DFT results

## CeNi2Al3 (P6/mmm)
LAK results
remark: in its own antiferromagnetic order
magnetic moment: 0.00 Bohr magnetons per atom

## olivine lithium nickel phosphate
PBE+U results
remark: in its own antiferromagnetic order
magnetic moment: 0.00 Bohr magnetons per atom